First-principles data

Ca3YAl8 [P3m1], Si_{Al} (site 3 of 4), sublattice concentration 1/24 by DFT-HSE06 (remark: doubtful: it includes the strain energy of another functional's geometry) → energy of substitution 0.1 eV
Mg14MnBi [P-6m2], Cd substituting for Mg (next to 2 Bi and 10 Mg), 1 in 42 by DFT-PBEsol → energy of substitution -0.1 eV
zinc-blende ZnS, Ni_{Zn}, sublattice concentration 1/16 by DFT-PBEsol → energy of substitution 1.9 eV
alpha-Al2O3 [R-3c], Pt substituting for Al, 1 in 16 by DFT-r2SCAN (remark: doubtful) → energy of substitution 9.7 eV
D022 NbAl3 [I4/mmm], Ni substituting for Nb, 1 in 9 by DFT-PBEsol → energy of substitution 1.6 eV
FeAsO4 [P-1], Co_{Fe}, sublattice concentration 1/10 by DFT-HSE06 → energy of substitution 1.4 eV
HfZrSn2S8 [C2/m], Cl_{S} (next to 1 Hf, 1 Sn and 1 Zr), sublattice concentration 1/32 by DFT-HSE06 → energy of substitution -0.8 eV
perovskite BaSnO3, W_{Sn}, sublattice concentration 1/8 by optB88-vdW (remark: doubtful) → energy of substitution -1.1 eV
Mg2ZrPt9 [P4/mmm], Pd_{Pt} (site 1 of 4), sublattice concentration 1/18 by optB88-vdW (remark: doubtful: it includes the strain energy of another functional's geometry) → energy of substitution 0.2 eV
Ta5AlSi2 [Fmmm], Sn_{Al}, sublattice concentration 1/4 by DFT-HSE06 → energy of substitution 0.9 eV
Ba4PI5 [P-1], Te_{I} (site 3 of 3), sublattice concentration 1/15 by DFT-PBEsol → energy of substitution 2.1 eV
Ga6PAs5 [Pm], Te_{As} (site 3 of 5), sublattice concentration 1/10 by DFT-PBEsol (remark: doubtful) → energy of substitution 0.8 eV